DFT results

crystal & symmetry & system & method & remark & result \\
\hline
CH2CCH* + O* -> CH2CC* + OH* on Cu (111) & - & - & harmonic transition-state theory on r²SCAN+rVV10//rev-vdW-DF2 & the same calculation in rev-vdW-DF2 missed its lab check on barriers & log10 of the forward rate coefficient in s⁻¹ per surface site at 200 °C, for unit coverages of the reactants 4.9; log10 of the forward rate coefficient in s⁻¹ per surface site at 300 °C, for unit coverages of the reactants 6.3; log10 of the forward rate coefficient in s⁻¹ per surface site at 400 °C, for unit coverages of the reactants 7.3; log10 of the reverse rate constant in s⁻¹ at 300 °C, per site at unit coverages 4.3 \\
monoclinic gallium oxide & - & C_i, charge +3, spin 1/2, about Cs symmetry, nucleus: Ga with 4 O at 1.79 to 1.96 Å, 2.68 Å from the atom with the most spin & HSE & this charge is never the stable one & ⁶⁹Ga quadrupolar coupling constant C_Q 44.5 MHz; EFG asymmetry (V_xx − V_yy)/V_zz 0.65; local spin population from Voronoi analysis 0.017 electrons; spin-up minus spin-down s occupation in the atom's PAW sphere 0.008 electrons; atomic p spin population ρ_p (PAW sphere) 0.009 electrons; d-orbital spin population in the atom's PAW sphere 0.003 electrons \\
F⁻ formation from gaseous NbFCl3 by electron-induced ion-pair dissociation, leaving NbCl3⁺ & - & - & CCSD(T)//ωB97X-D3(BJ) & not checked against measurements & thermochemical threshold E_th(0 K) 10.21 eV \\
wurtzite Al0.67Sc0.33N with compensating vacancies on 2.08% of the cation sites and compensating vacancies on 2.08% of the N sites & - & stress-free, one quasi-random Al31Sc16N47 cell, lowest unconstrained path found for polarization reversal in 48 formula units & HSE06 on r²SCAN+rVV10 geometries & - & theoretical bandgap energy (at the transition state) 2.55 eV \\
I loss from adsorbed MoI2 to give MoI* and I* on β-Mo2N(001) with Mo/N termination & - & - & rev-vdW-DF2 & - & Mo–I distance in the transition state, breaking bond 3.19 Å; modulus of the imaginary harmonic frequency of the transition structure on a rigid slab 18 cm^-1; transition-state net Bader charge of the adsorbate -0.42 e; zero-point vibrational energy correction to the forward reaction barrier -0.01 eV \\
breakdown of SiH2OH already adsorbed on ruthenium (0001) into SiH2* and OH* & - & - & rev-vdW-DF2 & this method missed its lab check; a bond is so stretched that an adsorbate may be little more than its pieces; the barrier may be far too high, as the path may not begin at the reactant's lowest pose & barrier height from the adsorbed reactant to the transition state 1.10 eV \\
180° DW on (21-30) in wurtzite-type ZnS & - & an IDB* with a kink every 2½ cells, whose step moves those kinks, at +2% biaxial strain across the polar axis & r²SCAN+rVV10 & - & Zn mean bond length (domain interior) 2.348 Å; mean bond length of Zn at the wall 2.349 Å; mean bond length l_av of Zn at the top of the barrier to domain-wall motion 2.343 Å \\
titanium silicon carbide (Ti3SiC2) & P6_3/mmc & W_Ti, the lowest of the inequivalent sites & RPBE on r²SCAN geometries & not checked against measurements & defect formation energy of dissolved W, chemical potentials fixed by bulk W and bulk Ti 1.00 eV \\
amorphous GaZnO_x (Ga/Zn = 1/2) & - & Ga atom (neighbours O at 1.80, 1.82 and 1.87 Å; H at 1.69 Å; nearest metal Zn at 3.08 Å; 1.69 Å from the defect) at an O vacancy holding two H (charge +2; as one H on metal and a hydroxyl; the missing O was bonded to 2 Ga and 1 Zn; nearest metals Ga at 1.8 Å, Ga at 1.9 Å, Zn at 2.3 Å, Zn at 2.7 Å and Zn at 3.6 Å) & HSE06 on r²SCAN geometries & such values missed their lab check; a learned potential made the glass & C_Q(⁷¹Ga) 20.6 MHz; electric-field-gradient (EFG) asymmetry η 0.63 \\
amorphous InZnO_x (In/Zn = 1/5) & - & O atom (neighbours Zn at 1.92 Å (which has 4 O), Zn at 1.98 Å (4 O), In at 2.06 Å (5 O); 2.48 Å from the defect) at interstitial H (charge 0; as H on metal; nearest metals Zn at 1.7 Å, Zn at 1.7 Å, Zn at 2.4 Å, Zn at 2.5 Å and Zn at 2.9 Å) & LAK on r²SCAN geometries & a learned potential made the glass; the structure isn't a minimum in HSE06; this form is never the stable one in HSE06 & ¹⁷O a_iso -33.7 MHz; ¹⁷O hyperfine tensor eigenvalue closest to zero -13.6 MHz; principal ¹⁷O HFCC (middle in magnitude) -14.0 MHz; principal value of A(¹⁷O) with the largest magnitude -73.5 MHz \\
gas-phase reaction TiF4 + SiH4 → TiHF3 + SiH3F & - & - & ωB97M-V//PBE0-D3(BJ) & not checked against measurements & enthalpy change of the reaction at 298 K 71.0 kJ/mol; reaction free energy at 298 K and 1 bar 63 kJ/mol; reaction free energy at 500 K and 1 bar 58 kJ/mol; reaction free energy at 700 K and 1 bar 53 kJ/mol \\
amorphous Si3N4 surface with 4.3 NH2 nm⁻² and 4.3 NH nm⁻² & - & reaction [C2H3O2]* + Hf(OtBu)4 → OtBu* + [C2H3O2]Hf(OtBu)3 (Hf(OtBu)4 = tetrakis(tert-butoxo)hafnium) at a full inhibitor layer of acetic acid (bound by AcOH + NH2* → C2H3O2* + NH3; 4.3 per nm²), 1.16 nm² cell & r²SCAN+rVV10 & not checked against measurements; its edge-sharing tetrahedra may be unusually reactive; one patch of a glass that a learned potential made; the slab has a lower form & ΔE, separated reactants → adsorbed products -0.74 eV; overall reaction energy, separated reactants to separated products -0.11 eV \\
low-density amorphous InGaZnO4 (5.53 g/cm³) & - & In atom (neighbours O at 2.09, 2.10, 2.13, 2.19 and 2.21 Å; H at 2.23 Å; nearest metal Ga at 2.95 Å; 2.23 Å from the defect) at an O vacancy holding two H (charge +1; as two H on metals; the missing O was bonded to 2 In, 1 Ga and 1 Zn; nearest metals Ga at 1.7 Å, Zn at 2.0 Å, In at 2.6 Å, In at 2.9 Å and Ga at 3.1 Å) & HSE06 on r²SCAN geometries & a learned potential made the glass; the structure isn't a minimum in HSE06; this method's Ga and In couplings were 30 to 70% too small in two measured radicals; the isotropic part lacks core polarization; this form is never the stable one in HSE06 & ¹¹⁵In hyperfine tensor average (A_xx + A_yy + A_zz)/3 -43.1 MHz; ¹¹⁵In A-tensor principal value (smallest by absolute value) -30.1 MHz; second-strongest principal hyperfine coupling to the indium-115 nucleus -46.2 MHz; principal value of A(¹¹⁵In) with the largest magnitude -53.0 MHz \\
Ti(N(CH3)2)2(NH2)Cl adsorbed on N/Ti-terminated TiN(100) & - & - & RPBE//rev-vdW-DF2 & the same calculation in rev-vdW-DF2 missed its lab check & energy of formation from Ti(s), CH4(g), NH3(g), HCl(g) and H2(g) 1.31 eV \\
Si2H6 adsorbate on the silicon-terminated (111) face of CoSi2 already covered by 16.1 additional silicon atoms per square nanometer & - & 1.12 nm² cell & rev-vdW-DF2 & - & Si–H bond distance in the adsorbate 1.50 Å; internal Si-Si bond length of the adsorbate 2.36 Å \\
Al in place of Hf at the 180° domain wall on (100) in polar orthorhombic (Pca21) Hf0.5Zr0.5O2 & - & with the tetragonal pattern kept and the polar layers in register, cations ordered in planes that alternate along c, charge -1, defect at (0, 0, 0) of the non-polar parent's cell, one defect per 51 Å² of wall, wall moving with oxygen staying in its cation tetrahedron & PBEsol on r²SCAN+rVV10 geometries & not checked against measurements; depends on the cell's width & domain-wall motion barrier without the defect, for the same wall area 0.294 eV \\
4H-silicon carbide & - & Ba_C, on the 2b site with 4 Si neighbours at a mean 1.88 Å & r²SCAN & the spin is unsure & N_unpaired (q = +5) 1; N_unpaired (q = +3) 1; N_unpaired (q = +2) 2; N_unpaired (q = 0) 2; N_unpaired (q = -1) 1; N_unpaired (q = -2) 0.0 \\
Ru adatom on pseudomorphic 2 ML W/Mo(110) & - & - & RPBE & the same calculation in r2SCAN+rVV10 missed its lab check on metal adatoms; the added element's arrangement is assumed & adatom binding energy relative to the free atom (negative = bound) -6.089 eV \\
pristine p(2×2)-reconstructed Si(100) with buckled dimers & - & C atom (bonded to 3 H and N; one of 6 alike) of intact adsorbed ZrCp(NMe2)3, coverage 0.85 per nm² & HSE06 ΔSCF on r²SCAN+rVV10 geometries & its lab check passed, but had no case like this; partly dissociated, with a bond stretched by over 18% & carbon 1s ionisation energy referred to the adsorbate-free surface's vacuum level after calibration against a single measured line 291.26 eV \\
gas-phase reaction MgCl(hmds) → MgCl + hmds & - & hmds: bis(trimethylsilyl)amido & a collision-limit estimate on ωB97M(2)//PBE0-D3(BJ) & not checked against measurements & log10 of an upper bound on the high-pressure rate constant in s⁻¹ at 200 °C -24.4; log10 of an upper bound on the high-pressure rate constant in s⁻¹ at 300 °C -16.9; log10 of an upper bound on the high-pressure rate constant in s⁻¹ at 400 °C -11.6 \\
gaseous CHCl3 & - & name: trichloromethane & binary-encounter-Bethe (BEB) theory on Hartree-Fock orbitals with an ωB97M-V threshold & not checked against measurements & total EI cross section (100 eV) 10.7 Å²; total EI cross section (200 eV) 8.39 Å²; total EI cross section (500 eV) 4.85 Å²; total EI cross section (1000 eV) 2.92 Å² \\
1T-PtS2 (monolayer, free-standing), defect: O adatom & - & - & dielectric-dependent range-separated hybrid r²SCAN & the defect holds the carrier little better than the perfect sheet does; a charge is only barely stable; such values missed their lab check & acceptor ionization energy (0/-) 3.02 eV; E_CBM - E(0/-) 0.14 eV; CTL (0/-1) w.r.t. vacuum -4.25 eV \\
Al adatom on Al/Ti-terminated D022 Al3Ti(112) & - & ideal cut & GGA-PBEsol & not checked against measurements; this ideal face wouldn't be stable in equilibrium & ΔE_f^eff vs. stoichiometric bulk at 300 °C 0.62 eV \\
CO2 on unpassivated, bare W(110) & - & coverage 0.88 per nm², reacted: split into CO (on W) and O (on W), 1 C-O bond opened & rev-vdW-DF2 & the same calculation in r2SCAN+rVV10 missed its lab check; other products may be lower & reactive chemisorption energy, gas-phase reference (negative = exothermic) -3.23 eV \\